Computed values

We ran r2SCAN meta-GGA on the asymmetrical (0 0 1)/(-2 2 1) tilt grain boundary formed by a 70.5° relative rotation around [110] in the CsCl-type phase of NiAl and found that its interface excess volume per area is 0.26 Å, its minimum Al–Al separation is 2.60 Å, its min. Al-Ni interatomic distance, d_min is 2.35 Å and its minimum Ni–Ni separation is 2.43 Å.

We ran HSE06 hybrid DFT on Ru at an interstitial site in monoclinic hafnium oxide (charge +2, spin 1, about Ci symmetry, nucleus: Hf with 7 O at 2.05 to 2.24 Å and 1 Ru at 2.56 Å, 2.56 Å from the atom with the most spin, mean of 2 alike) (remark: the ground state is unsure) and found that its Voronoi spin population of the atom is -0.010 electrons and its atomic d spin population ρd (PAW sphere) is -0.010 electrons.

We ran rev-vdW-DF2 on Mo on Hf's site in free-standing monolayer 1T-HfS2 (remark: a lower bound, as the guest's own compounds aren't counted; not checked against measurements) and found that its energy of formation when neutral, hafnium-rich, taking molybdenum from its bcc crystal is 3.94 eV and its energy of formation when neutral, sulfur-rich, taking molybdenum from its bcc crystal is -0.78 eV.

When the reaction SiH4(g) → SiH3* + H* (dissociative adsorption) at the two atoms of one dimer (bare Si and bare Si) on clean Si0.75Ge0.25(001)-(2×1) with ain-plane = a_Si (ε = −1.0%) (surface cell area 2.36 nm²) is calculated with r2SCAN+rVV10 (remark: not checked against measurements; one random arrangement of the alloy), the reactant adsorption energy (negative if bound) is -0.47 eV and the reaction energy ΔE, separated reactants → product is -2.21 eV.

When atomic F adsorbed on Si-terminated TaSi2(10-12) is calculated with optB88-vdW//rev-vdW-DF2 (remark: the same calculation in rev-vdW-DF2 missed its lab check on binding energies), the G_ads (harmonic), 10 Pa, 200 °C is -4.07 eV, the G_ads (harmonic), 10 Pa, 300 °C is -3.87 eV and the G_ads (harmonic), 10 Pa, 400 °C is -3.66 eV.

We ran r2SCAN meta-GGA on the antipolar Pbca phase of ZrO2 with 12.5% of the cations replaced by Al, another 6.25% by Ti and 3.12% of the O atoms removed for charge compensation (zero pressure, one Zr26Al4Ti2O62 SQS) (remark: not checked against measurements) and found that its calculated E_gap (counting any defect levels) is 3.23 eV.

We ran transition-state theory on rev-vdW-DF2//r2SCAN+rVV10 on the reaction [C4H9S]* + Hf(NMe2)4 → NMe2* + [C4H9S]Hf(NMe2)3 (Hf(NMe2)4 = tetrakis(dimethylamido)hafnium) at a full inhibitor layer of butanethiol (bound by BuSH + OH* → C4H9S* + H2O; 3.0 per nm²) on hydroxylated (-111) surface of monoclinic ZrO2, with 4.5 bridging OH groups per nm² (10 Pa gas pressure, 1.33 nm² cell) (remark: not checked against measurements; no saddle was found; the products lie above the transition state; with estimated vibrations) and found that its log10 of the reactive sticking coefficient at 250 °C is -10.4.

When gaseous SO(OH)2⁻ (doublet, in loosely held pieces, anion of: sulfurous acid) is calculated with ωB97X-D3(BJ), the charge on the S atom from Hirshfeld population analysis (HPA) is 0.04 e and the Hirshfeld Nα − Nβ for the S atom is 0.56.

We ran r2SCAN ΔSCF on an O atom (of a hydroxyl; neighbours Ga at 1.89 Å (which has 4 O), In at 2.17 Å (6 O); H at 0.994 Å; 0.99 Å from the defect) at interstitial H (charge +1; as a hydroxyl; nearest metals Ga at 2.4 Å, In at 2.5 Å, Ga at 2.7 Å, Ga at 2.8 Å and In at 3.2 Å) in amorphous 2:2:1 indium-gallium-zinc oxide (remark: a learned potential made the glass; without the cell's charged background, about 0.2 eV higher per unit of positive charge) and found that its O 1s core-level binding energy shift relative to the O average in the defect-free film is 1.01 eV.

When an isolated Rb⁰–Hg⁰ atom pair (lowest-lying state found, measured from the free-atom dissociation limit) is calculated with scalar-relativistic ωB97M-V (remark: not checked against measurements), the interaction energy at a separation of 0.35 Å is 10074.4 eV, the interaction energy at a separation of 0.4 Å is 6955.3 eV, the interaction energy at a separation of 0.45 Å is 4896.6 eV, the interaction energy at a separation of 0.5 Å is 3482.5 eV, the interaction energy at a separation of 0.6 Å is 1882.3 eV and the interaction energy at a separation of 0.7 Å is 1102.1 eV.

When substitutional Au on the Si site in quartz (silica) (space group P3_221) (charge 0, spin 1/2, about C1 symmetry, nucleus: Au with 4 O at 1.88 to 1.92 Å, part of the defect, 1.88 Å from the atom with the most spin) is calculated with HSE06 hybrid DFT (remark: transition-metal guests' couplings missed their lab check; the orbital term is left out, and may be large), the ¹⁹⁷Au Fermi contact term a_iso is -74.8 MHz and the b(¹⁹⁷Au) (A∥ = A_iso + 2b) is -14.9 MHz.

When the gas-phase dissociation Nb(NtBu)H3⁻ → NbH3⁻ + NtBu is calculated with ωB97M-V//ωB97X-D3(BJ) (remark: not checked against measurements; unsure, as CCSD(T) disagrees; the double hybrid and the other functionals disagree), the reaction energy for dissociation at 0 K is 5.56 eV.